| Compound | Symmetry | Case | Theory | Remark | Result |
|---|---|---|---|---|---|
| NaTl2AlF6 | Fm-3m | - | DFT (PBEsol) | - | harmonic average of the effective mass of holes over crystal directions 1.053 m_0; shear modulus (VRH average) 20.24 GPa; Young's modulus (Voigt–Reuss–Hill average) 53.55 GPa; elastic stiffness constant C11 77.76 GPa; elastic stiffness constant C12 36.71 GPa |
| CsLiCdTe2 | I-4m2 | - | mBEEF | - | harmonic average of the effective mass of holes over crystal directions 0.574 m_0 |
| ordered Ba0.5Sr0.25Ca0.25Se0.25S0.75 | Pm | - | r2SCAN meta-GGA | - | harmonic average of the effective mass of holes over crystal directions 0.630 m_0; excess enthalpy over a mechanical mixture of P2/m Ba2SrCaSe4 and P2/m Ba2SrCaS4 3.438 meV/atom |
| CaSn2Te3 | Immm | - | r2SCAN meta-GGA | - | harmonic average of the effective mass of holes over crystal directions 0.126 m_0 |
| InGaS2 | P63mc | - | r2SCAN+D3(BJ) | - | harmonic average of the effective mass of holes over crystal directions 0.400 m_0 |
| FrLiAg2S2 | C2/m | - | DFT (PBEsol) | - | harmonic average of the effective mass of holes over crystal directions 0.649 m_0; shear modulus (VRH average) 6.49 GPa; Young's modulus (Voigt–Reuss–Hill average) 16.44 GPa; frequency of the highest optical mode at Γ in the computed cell 559.7 cm⁻¹; median of the energy distribution of optical transitions 5.031 eV; excess enthalpy over a mechanical mixture of P-3m1 FrLi3S2 and P-3m1 FrAg3S2 -20.40 meV/atom |
| MgPbSe2 | R3m | - | DFT (PBEsol) | - | harmonic average of the effective mass of holes over crystal directions 0.385 m_0; shear modulus (VRH average) 25.56 GPa; Young's modulus (Voigt–Reuss–Hill average) 66.68 GPa; elastic stiffness constant C11 80.44 GPa; elastic stiffness constant C12 42.38 GPa |
| Sr2BiSbV2O10 | P1 | - | r2SCAN meta-GGA | - | harmonic average of the effective mass of holes over crystal directions 1.781 m_0; excess enthalpy over a mechanical mixture of P-1 SrBiVO5 and P-1 SrSbVO5 -3.238 meV/atom |
| ordered Ba0.5Sr0.5HfO3 | Pm | - | SCAN | doubtful | harmonic average of the effective mass of holes over crystal directions 2.648 m_0 |
| MoZnInF6 | P312 | - | DFT-LDA | - | harmonic average of the effective mass of holes over crystal directions 4.037 m_0; maximum local spin moment 2.518 Bohr magnetons |
| MoTlOCl4 | C2 | - | MS-PBEl | - | harmonic average of the effective mass of holes over crystal directions 1.138 m_0; maximum local spin moment 0.824 Bohr magnetons |
| TlNO2 | P3_121 | - | DFT-LDA | doubtful | harmonic average of the effective mass of holes over crystal directions 1.513 m_0 |
| Cs4H2FBr | Pmmm | - | DFT-LDA | doubtful | harmonic average of the effective mass of holes over crystal directions 0.654 m_0 |
| YAgSe2 | P-3m1 | - | r2SCAN meta-GGA | - | harmonic average of the effective mass of holes over crystal directions 0.350 m_0 |
| Lu2TlF7 | Cmmm | - | DFT (PBEsol) | doubtful | harmonic average of the effective mass of holes over crystal directions 4.805 m_0 |
| SnAu2F8 | P-1 | - | HISS | doubtful | harmonic average of the effective mass of holes over crystal directions 4.226 m_0 |
| AgInP2Se6 | P-31c | nanosheet, 1 layer | mBEEF | - | harmonic average of the effective mass of holes over crystal directions 0.672 m_0 |
| Ca4Cu2S3O3 | C2 | - | r2SCAN meta-GGA | doubtful: the gap is so narrow that the bands may be inverted | harmonic average of the effective mass of holes over crystal directions 0.368 m_0 |
| ordered Hf0.5Zr0.5S1.5Se0.5 | C2/m | nanosheet, 2 layers | rVV10 | - | harmonic average of the effective mass of holes over crystal directions 0.238 m_0 |
| K2PbSnAs2 | P3m1 | - | rev-vdW-DF2 | - | harmonic average of the effective mass of holes over crystal directions 0.321 m_0 |
| PbGe3STe2Se | Cm | - | r2SCAN meta-GGA | doubtful | harmonic average of the effective mass of holes over crystal directions 0.582 m_0 |
| BiSBr | P21/m | - | TASK | - | harmonic average of the effective mass of holes over crystal directions 1.745 m_0 |
| Ca2PdH4 | I4/mmm | - | vdW-DF-cx | - | harmonic average of the effective mass of holes over crystal directions 0.961 m_0 |
| AgCdHgAlTe4 | I-4 | - | r2SCAN meta-GGA | - | harmonic average of the effective mass of holes over crystal directions 0.258 m_0; shear modulus (VRH average) 15.60 GPa; Young's modulus (Voigt–Reuss–Hill average) 41.79 GPa; excess enthalpy over a mechanical mixture of I-42m AgHg2AlTe4 and I-42m AgCd2AlTe4 0.972 meV/atom; polycrystalline Poisson's ratio ν (Hill average) 0.340; isotropic aggregate VP 3.264 km/s |
| CaMgSbI | R-3m | - | rVV10 | - | harmonic average of the effective mass of holes over crystal directions 0.406 m_0; shear modulus (VRH average) 13.75 GPa; Young's modulus (Voigt–Reuss–Hill average) 34.89 GPa; elastic stiffness constant C11 55.10 GPa; elastic stiffness constant C12 20.18 GPa |
| MgBi2Te4 | R-3m | sheet, 1 layer | r2SCAN+rVV10 | - | harmonic average of the effective mass of holes over crystal directions 0.444 m_0 |
| Ga4Al2PAs5 | R3 | - | DFT (PBEsol) | - | harmonic average of the effective mass of holes over crystal directions 0.179 m_0 |
| PtSe2Br2 | C2/m | - | r2SCAN+rVV10 | - | harmonic average of the effective mass of holes over crystal directions 0.784 m_0 |
| ordered Cs0.5K0.5NaSe | P2_1/m | - | DFT (PBEsol) | - | harmonic average of the effective mass of holes over crystal directions 1.147 m_0 |
| Ca5MgTe4S2 | C2/m | - | r2SCAN+D3(BJ) | - | harmonic average of the effective mass of holes over crystal directions 0.388 m_0 |
| AcHO2 | P21 | - | r2SCAN meta-GGA | doubtful | harmonic average of the effective mass of holes over crystal directions 1.882 m_0 |
| Sr2Y2O5 | C2/m | - | r2SCAN meta-GGA | doubtful | harmonic average of the effective mass of holes over crystal directions 1.351 m_0 |